Calculations on Pb on Zr's site in monoclinic ZrO2 (P21/c) (charge +1, spin 1/2, about C1 symmetry, nucleus: Zr with 7 O at 2.06 to 2.28 Å, 2.13 Å from the atom with the most spin) with PBEsol on HSE06 geometries (remark: the isotropic part is numerically unsure by about 3 MHz; the isotropic part lacks core polarization) yield an isotropic ⁹¹Zr HFCC of 6.34 MHz.